| Formula | Space group | Functional | Remark | Result |
|---|---|---|---|---|
| 1L-YOI/1L-BiOI | - | r²SCAN+rVV10 with HSE06 band edges | - | conduction band lineup (top layer measured from the bottom layer) 2.37 eV |
| I4/mmm Ba2ZrS4 (001)/Fm-3m Rb2TeCl6 (110) junction, coincidence cell 2 | - | r²SCAN+rVV10 with HSE06 band edges | - | valence band lineup (film measured from the substrate) 2.01 eV; conduction band lineup (film measured from the substrate) 0.298 eV |
| Os(0001) on TiO2-ended SrTiO3(001) (cubic perovskite structure) | - | r²SCAN+rVV10 with HSE06 band edges | - | Schottky barrier height for electrons 0.421 eV |
| Pm-3n V3Ge (100)/Fm-3m Al (111) interface | - | r²SCAN+rVV10 | - | work of separation (WoS) 3.18 J/m2; shortest interatomic distance across the interface 2.44 angstrom; CPD -0.294 eV |
| La2Ga6Al | Amm2 | r2SCAN | - | total magnetic moment per atom 0.00 Bohr magnetons per atom |
| C2/c LuNbO4 (110)/Fm-3m BaS (100) interface | - | r²SCAN+rVV10 | - | work of separation (WoS) 0.960 J/m2; shortest interatomic distance across the interface 2.63 angstrom; interface dipole barrier 0.0309 eV |
| Fm-3m Au (111)/C2/c Ba2ZnO3 (010) interface | - | r²SCAN+rVV10 | this method failed a lab check: work of separation | work of separation (WoS) 0.660 J/m2 |
| Fm-3m Pt (110)/R-3m NaInSe2 (10-14) stack | - | r²SCAN+rVV10 with HSE06 band edges | this method failed a lab check: a barrier's change between two metals on one substrate | Schottky barrier height for electrons 0.0809 eV; Schottky barrier height for holes 1.70 eV |
| R-3m Sb2Te3(0001) on F-43m ZnS(110) | - | r²SCAN+rVV10 | - | work of separation (WoS) 0.269 J/m2; shortest interatomic distance across the interface 3.23 angstrom; interface dipole barrier -0.314 eV |
| Pm-3m VRh3 (111)/Fd-3m YPt2 (111) interface | - | r²SCAN+rVV10 | - | work of separation (WoS) 4.21 J/m2; shortest interatomic distance across the interface 2.50 angstrom; CPD 1.29 eV |
| F-43m ScPdSb (110)/F-43m GaAs (110) interface | - | r²SCAN+rVV10 | - | work of separation (WoS) 1.22 J/m2; shortest interatomic distance across the interface 2.48 angstrom; interface dipole barrier -0.388 eV |
| hafnium tin carbide MAX phase | - | r²SCAN+rVV10 | - | work of adhesion Wad on MgO(001) (r2SCAN+rVV10) 1.24 J/m2 |
| brannerite-type CdV2O6 | C2/m | r2SCAN | - | bulk modulus K 84 GPa |
| Fm-3m ThO2(111) on P4/nmm PrSF(001) | - | r²SCAN+rVV10 with HSE06 band edges | 4f levels left out | valence band lineup (film measured from the substrate) -0.762 eV; conduction band lineup (film measured from the substrate) 3.19 eV |
| W contact on ZnSe (110) | - | r²SCAN with HSE06 band edges | this method failed a lab check: a barrier's change between two contacts on one III–V crystal; this method failed a lab check: a barrier's change between two nitrides or other such compounds on Si or Ge | Schottky barrier height for electrons 0.646 eV; Schottky barrier height for holes 1.64 eV |
| C2/m TiO (201)/P63/mmc Cd (0001) interface | - | r²SCAN+rVV10 | - | work of separation (WoS) 1.53 J/m2; shortest interatomic distance across the interface 2.82 angstrom; CPD -1.15 eV |